First-principles data

At the DFT-r2SCAN level, La2Ni3OsSi4 (P-4m2) shows a D(EF) of 0.37 per eV per atom.
At the DFT-r2SCAN level, La3MgIn12 (P4/mmm) shows a D(EF) of 0.43 per eV per atom.
According to DFT-r2SCAN, Sr3Au6Sn5 (Pmmn) has a D(EF) of 0.36 per eV per atom.
According to DFT-r2SCAN, Ru2PtGa3 (Cmmm) has a D(EF) of 0.21 per eV per atom.
At the DFT-r2SCAN level, V5Cr4Rh (P4/mmm) shows a D(EF) of 0.74 per eV per atom.
At the DFT-r2SCAN level, Zn3Al (P4/mmm) shows a D(EF) of 0.31 per eV per atom.
At the DFT-r2SCAN level, Hf2Pt9Sb (P4/mmm) shows a D(EF) of 0.28 per eV per atom.
According to DFT-r2SCAN, V11W2 (R-3m) has a D(EF) of 0.59 per eV per atom.
At the DFT-r2SCAN level, CuIn2AsS2 (I-4m2) shows a D(EF) of 0.004 per eV per atom.
According to DFT-r2SCAN, ScPd4Sn (C2/m) has a D(EF) of 0.48 per eV per atom.
At the r²SCAN+rVV10 level, LaY3Sb4 (Cmmm) shows a D(EF) of 0.10 per eV per atom.
According to DFT-r2SCAN, Y8AuSe4S3 (R-3m) has a D(EF) of 0.55 per eV per atom.
At the DFT-r2SCAN level, Hf2Ir (I4/mcm) shows a D(EF) of 0.86 per eV per atom.
According to DFT-r2SCAN, BaSr2Mg2 (P4/mbm) has a D(EF) of 0.82 per eV per atom.
According to DFT-r2SCAN, Ca4MgPt (F-43m) has a D(EF) of 0.70 per eV per atom.
According to DFT-r2SCAN, Nb5Mo4Cu (P4/mmm) has a D(EF) of 0.75 per eV per atom.
At the DFT-r2SCAN level, NiRuIn2 (P4/mmm) shows a D(EF) of 0.44 per eV per atom.
At the DFT-r2SCAN level, Y5Al (Cmmm) shows a D(EF) of 1.06 per eV per atom.
At the DFT-r2SCAN level, MgAg2Al (P4/mmm) shows a D(EF) of 0.20 per eV per atom.
According to DFT-r2SCAN, Ca2Mg2Zn (C2/c) has a D(EF) of 0.67 per eV per atom.
According to DFT-r2SCAN, Ca3Mg4Pd4 (Immm) has a D(EF) of 0.40 per eV per atom.
According to DFT-r2SCAN, MgCu2Au (Pmmn) has a D(EF) of 0.28 per eV per atom.
At the DFT-r2SCAN level, YMn4Al8 (I4/mmm) shows a D(EF) of 0.30 per eV per atom.
According to DFT-r2SCAN, ScIrZn (Cmcm) has a D(EF) of 0.53 per eV per atom.